Formula, System, Method, Remark, Result
O vacancy defect near the interface of an amorphous SiO₂ film with a β-Ga₂O₃(010) substrate, "0.8 Å into the β-Ga2O3 from interface 1, at a site bonded to 2 Ga + 1 Si", HISS, one site in one model; a metastable level in HSE06; includes a wider rearrangement of the stack; the same calculation in HSE06 missed its lab check, transition level above valence band of β-Ga2O3 (+2/+1) 3.93 eV
C on O's site with added H near the interface of amorphous Al2O3 on β-Ga2O3(-201), "β-Ga₂O₃, d = 0.8 Å from interface 1", TASK, one site in one model; a metastable level in HSE06; the passivant doesn't stay bonded at the defect; the defect moves or rebonds away from this site; an unsure charge correction; the same calculation in HSE06 missed its lab check, transition level above valence band of β-Ga2O3 (+7/+6) 3.29 eV